Calculated properties

Q: What does r²SCAN+rVV10 give for the etch step (*N)Si(OH)3 + H2O(g) + H2O(g) → *NH + H2O(g) + Si(OH)4(g) (H2O breaking the last Si-N back bond, with a second H2O as the proton's relay; once the site has reacted with 2 H2O) on β-Si3N4(0001) (OH: 6.0 nm⁻², NH: 6.0 nm⁻²) (1.50 nm² cell) (remark: the reference surface relaxed to a lower form; the surface is metastable, as it has a lower form; charges from the smooth valence density)?
A: The Bader charge QB (reacting Si, TS) is 3.18 e and the Bader charge QB (reacting N, TS) is -2.14 e.

Q: What does r²SCAN+rVV10 give for the etch step (*O)3SiF + H2O(g) → (*O)2SiF(OH) + *OH (H2O breaking the Si-O back bond; biaxially strained by -4%) on (101)-oriented α-cristobalite SiO2 with 4.9 single surface silanol groups per square nanometer (1.50 nm² cell) (remark: charges from the smooth valence density)?
A: The Bader charge QB (reacting Si, TS) is 3.26 e and the Bader charge QB (reacting H, TS) is 0.65 e.